First-principles data

Sc,H-codoped polar orthorhombic ZrO2 (Pca2₁) with Sc on 6.25% of cation sites and H on 3.12% of anion sites, stress-free, single Zr30Sc2O62H2 special quasirandom structure, lowest-barrier path found without constraints for polarization reversal in 32 formula units; DFT (PBEsol) (remark: not checked against measurements; its saddle is one of uniform reversal); switching barrier Eb 38.7 meV per formula unit
polar orthorhombic (Pca21) HfO2 with Y on 6.25% of the cation sites and compensating vacancies on 1.56% of the O sites, with the dopants filling adjacent cation planes in turn, normal to the polar phase's c axis, stress-free, Hf30Y2O63 cell, uniform polarization reversal through the tetragonal structure; r2SCAN+rVV10 (remark: not checked against measurements); switching barrier Eb 70.6 meV per formula unit; energy difference between the reversed and initial states at fixed dopant positions 17.2 meV per formula unit
polar orthorhombic (Pca21) ZrO2 with Be on 3.12% of the cation sites and compensating vacancies on 1.56% of the O sites, film orientation (001), biaxial strain 0%, one Zr31BeO63 SQS, switching path: uniform, via tetragonal; r2SCAN+rVV10 (remark: not checked against measurements); switching barrier Eb 22.4 meV per formula unit; energy difference between the reversed and initial states at fixed dopant positions 4.8 meV per formula unit; Ps along c (ΔP/2) 49.0 μC cm⁻²
wurtzite AlN co-doped with Ca (16.7% of cation sites) and Hf (16.7% of cation sites), (0001) film biaxially strained by -3%, one Al32Ca8Hf8N48 SQS, P reversal in 48 f.u., lowest path found, path unconstrained; r2SCAN meta-GGA (remark: not checked against measurements); switching barrier Eb 55.7 meV per formula unit
scandium-doped wurtzite Zn0.67Mg0.33O (8.33% of the cation sites) with 4.17% compensating cation vacancies, cell relaxed to zero stress, single Zn26Mg16Sc4O48 SQS, all units switched together via the layered hexagonal phase; r2SCAN+rVV10 (remark: not checked against measurements); switching barrier Eb 17.2 meV per formula unit; energy difference between the reversed and initial states at fixed dopant positions 14.6 meV per formula unit
wurtzite-structure ZnS with 4.17% of its cation sites occupied by Cd, stress-free, single Zn46Cd2S48 special quasirandom structure, lowest-barrier path found without constraints for polarization reversal in 48 formula units; r2SCAN meta-GGA (remark: not checked against measurements); switching barrier Eb 78.4 meV per formula unit
polar orthorhombic (Pca21) Hf0.75Zr0.25O2 with Ti on 3.12% of the cation sites, stress-free, one quasi-random Hf23Zr8TiO64 cell, uniform polarization reversal with the polar and spacer layers swapping roles; DFT (PBEsol) (remark: not checked against measurements; another path to the same state is lower); switching barrier Eb 83.2 meV per formula unit
wurtzite-structure GaN with 33.3% of its cation sites occupied by Lu, (0001) thin film, in-plane biaxial strain -1%, one Ga32Lu16N48 quasirandom supercell, homogeneous ferroelectric switching along the path through the planar h-BN-like configuration; r2SCAN+rVV10 (remark: not checked against measurements); switching barrier Eb 395.3 meV per formula unit; energy difference between the reversed and initial states at fixed dopant positions 1.7 meV per formula unit; Ps along c (ΔP/2) 116.6 μC cm⁻²